Computed values

NaLiSi₂C₄ in P3m1; r2SCAN+rVV10 with independent particles and HSE06's gap, where absorption reaches 1 per μm; E(α = 1 μm⁻¹) 2.24 eV
SiP₂OF₂ in P1; r2SCAN+rVV10 with independent particles and HSE06's gap, where absorption reaches 1 per μm; E(α = 1 μm⁻¹) 1.20 eV